DFT results

monoclinic ordered MgZnSi0.5Ge0.5O4 in Cm was studied in SCAN (remark: doubtful: it includes the strain energy of another functional's geometry), where its mixing energy relative to MgZnGeO4 and MgZnSiO4 in the C2/m structure equals 0.784 meV/atom.